When Cs₄Ca₂Te₃S in Cm is calculated with HSE06, the mass density is 3.575 g/cc, the average nearest-neighbor distance is 3.195 angstrom, the unit-cell edge length a is 16.76 angstrom, the unit-cell parameter b is 7.626 angstrom, the c lattice constant is 8.355 angstrom and the angle β between the conventional lattice vectors a and c is 116.8 °.

When ScTi₂Al₄ in I4/mmm is calculated with r2SCAN, the mass density is 3.382 g/cc, the average nearest-neighbor distance is 2.705 angstrom, the unit-cell edge length a is 6.730 angstrom, the c lattice constant is 5.390 angstrom and the average nearest-neighbor distance at the 4-coordinate Sc site is 2.873 angstrom.

We ran r2SCAN on BaSrCa₂Zn in P4/mmm and found that its mass density is 2.732 g/cc, its average nearest-neighbor distance is 3.274 angstrom, its unit-cell edge length a is 6.000 angstrom, its c lattice constant is 6.254 angstrom and its average nearest-neighbor distance at the 6-coordinate Zn site is 3.042 angstrom.

When La2Y2Pt2O in I4/mmm is calculated with r2SCAN, the mass density is 8.804 g/cc, the average nearest-neighbor distance is 2.581 angstrom, the unit-cell edge length a is 4.707 angstrom, the c lattice constant is 14.68 angstrom and the average nearest-neighbor distance at the 9-coordinate Pt site is 3.166 angstrom.

When Hf₆Te₃Se in Amm2 is calculated with r2SCAN+D3(BJ), the mass density is 10.63 g/cc, the average nearest-neighbor distance is 2.859 angstrom, the unit-cell edge length a is 5.148 angstrom, the unit-cell parameter b is 5.147 angstrom, the c lattice constant is 18.08 angstrom and the average distance from Te to its 5 nearest neighbors is 2.928 angstrom.

When HfNbSe₄ in P2/m is calculated with r2SCAN+D3(BJ), the mass density is 6.954 g/cc, the average nearest-neighbor distance is 2.619 angstrom, the unit-cell edge length a is 6.202 angstrom, the unit-cell parameter b is 3.604 angstrom, the c lattice constant is 6.274 angstrom and the angle β between the conventional lattice vectors a and c is 90.12 °.

We ran r2SCAN on W₂V₃ in Fmmm and found that its mass density is 12.03 g/cc, its average nearest-neighbor distance is 2.568 angstrom, its unit-cell edge length a is 3.096 angstrom, its unit-cell parameter b is 4.409 angstrom, its c lattice constant is 21.05 angstrom and its average nearest-neighbor distance at the 14-coordinate W site is 2.874 angstrom.

When BaLa₂Pt₃Sn₃ in R32 is calculated with r2SCAN, the mass density is 9.447 g/cc, the average nearest-neighbor distance is 2.926 angstrom, the unit-cell edge length a is 8.104 angstrom, the c lattice constant is 12.58 angstrom, the average distance from Ba to its 12 nearest neighbors is 3.426 angstrom and the average distance from La to its 12 nearest neighbors is 3.416 angstrom.

We ran r2SCAN on Al₂BN₂P in Imm2 and found that its mass density is 3.076 g/cc, its average nearest-neighbor distance is 1.780 angstrom, its unit-cell edge length a is 3.147 angstrom, its unit-cell parameter b is 9.187 angstrom, its c lattice constant is 4.621 angstrom and its average nearest-neighbor distance at the 3-coordinate Al site is 1.924 angstrom.

When defect chalcopyrite ZnGa₂Se₄ is calculated with PBEsol, the mass density is 5.252 g/cc, the average nearest-neighbor distance is 2.427 angstrom, the unit-cell edge length a is 5.505 angstrom, the c lattice constant is 10.87 angstrom and the average distance from Ga to its 4 nearest neighbors is 2.424 angstrom. Experimentally, it has a density of 5.21 g/cm³ (defect chalcopyrite, structure uncertain) and a = 5.496, c = 10.99 Å (defect chalcopyrite, 298 K, structure assignment uncertain).

We ran PBEsol on CoPtMn in Imm2 (remark: doubtful) and found that its mass density is 13.96 g/cc, its average nearest-neighbor distance is 2.541 angstrom, its unit-cell edge length a is 2.618 angstrom, its unit-cell parameter b is 3.591 angstrom, its c lattice constant is 7.817 angstrom and its average nearest-neighbor distance at the 12-coordinate Mn site is 2.585 angstrom.

When Sr₃BeN₂O in P4/mmm is calculated with r2SCAN, the mass density is 4.343 g/cc, the average nearest-neighbor distance is 2.096 angstrom, the unit-cell edge length a is 3.777 angstrom, the c lattice constant is 8.467 angstrom and the average distance from the Sr site to its first coordination shell is 2.653 angstrom.